| formula | space group | system | method | remark | result | observed |
|---|---|---|---|---|---|---|
| Al2 Cu1 Mg1 | - | (001)-oriented film, about 14 Å thick, with Ti for the outermost Al | LDA | - | vacuum work function 2.40 eV | - |
| LaYO3 | R32 | Sr substituting for Y, 1 in 6 | PET-OMat-S (machine-learned potential) | - | energy of substitution 3.58 eV | - |
| Si1 Ti1(10-10) | P6_3/mmc, No. 194 | 8.9 Å film | PBEsol | - | surface formation energy 1.49 J/m2 | - |
| NbW2CN2 | P-6m2 | under -2.4% of biaxial strain in the (0001) plane (on the ordered crystal's own axes) | PBEsol | - | N(E) within ~0.4 eV of E_F 0.271 states/eV per atom | - |
| HgS | P3221 | I substituting for S, 1 in 12 | r2SCAN | - | computed largest energy gap near the Fermi level 1.196 eV; computed HOMO-LUMO gap 0.000 eV | undoped HgS (cinnabar (alpha), P3121): band gap = 2.1 eV (direct) |
| Hf2ZrNb2S10 | - | sheet | PBEsol | - | vacuum work function 5.73 eV | - |
| antifluorite Ca2Si(111) | - | 12.4 Å film | r2SCAN | - | ionization potential (IP) 2.90 eV | - |
| N5 Nb3 Ta2 | P-6m2, No. 187 | neutral N vacancy (V_N) (site 1 of 3), 40-atom cell, from the pure elements | r²SCAN+D3(BJ)-ATM | - | E_form 5.19 eV | - |
| Mg1 Se2 Zn1(11-20) | P3m1, No. 156 | 8.2 Å film | PBEsol | - | mean nearest-neighbor separation 2.433 Å; distance between the top and bottom atomic planes of the slab 6.695 Å; shortest interatomic distance 2.365 Å | - |
| RuCoAl2 | Fm-3m | neutral Al-on-Ru antisite, 32-atom cell, from the pure elements | rev-vdW-DF2 | doubtful: it includes the strain energy of another functional's geometry | E_form 1.12 eV | - |
| Ag1 F6 Pd1 Rb2(100) | I4/mmm, No. 139 | 12.2 Å film | PBEsol | - | mean nearest-neighbor separation 2.198 Å; distance between the top and bottom atomic planes of the slab 11.72 Å; shortest interatomic distance 1.941 Å | - |
| Ag2 Gd1 Li1 | P4/mmm, No. 123 | - | LAK | - | average volume per atom 23.7 A^3/atom | - |
| dolomite-type SrB2SnO6 | - | Bi on the Sn site (Bi_Sn), 1 in 4 | PET-OMat-S (machine-learned potential) | - | energy of substitution 2.38 eV | - |
| PbI2 | P63mc | neutral Pb vacancy (site 1 of 2), 36-atom cell, Pb-rich | PBE+D3(BJ) | - | E_form 3.46 eV | - |
| Ge2 S1 Se3 | - | neutral Se vacancy (V_Se) (site 3 of 3) in a sheet, 36-atom cell | PBE+D3 | doubtful | vacuum work function 5.16 eV | - |
| chalcopyrite ZnGeP2(110) | - | 3.9 Å film | r²SCAN+D3(BJ) | - | ionization potential (IP) 5.95 eV | - |
| Br4 Cl4 Ta1 Y1 | P2, No. 3 | - | PBE+D3(BJ) | - | electron band mass 2.00 m0 | - |
| Si2 Sn1(100) | I4_1/amd, No. 141 | 6.1 Å film, hydrogen-capped | HSEsol | - | conduction band minimum below the vacuum level 3.39 eV | - |
| B2 FeRh(110) | Pm-3m, No. 221 | 10.6 Å film | PBE | - | mean nearest-neighbor separation 2.567 Å; distance between the top and bottom atomic planes of the slab 8.601 Å; shortest interatomic distance 2.508 Å | - |
| KAuCl4 | I4/mcm | (100) surface, 7.1 Å film | PW91 | - | conduction band minimum below the vacuum level 5.39 eV | - |
| Ba3ZrHf2O9 | P4/mmm | neutral Ba vacancy (site 1 of 2), 30-atom cell | r2SCAN | - | largest on-site spin moment 0.144 μ_B | - |
| In4 S1 Se3 | P3m1, No. 156 | Bi on the Se site (Bi_Se) (site 2 of 3), 8.33% Bi | LDA | doubtful: the moment doesn't fit the electron count, so bands are partly filled on this k-mesh | total magnetization of the cell 0.552 μ_B; largest on-site spin moment 0.307 μ_B | - |
| Al2 N1 P1 | P3m1, No. 156 | - | PBE | - | lattice constant a 3.487 Å; c lattice constant 5.791 Å; density 2.694 g/cm³; mean nearest-neighbor separation 2.037 Å; shortest interatomic distance 1.909 Å | - |
| cubic Laves phase Be2Cu | - | Pd on the Cu site (Pd_Cu), 6.25% Pd | PBE | - | lattice constant a 6.037 Å; average nearest-neighbor distance at the 16-coordinate dopant site 2.546 Å; per-atom volume change ΔV/V_0 0.746 % | - |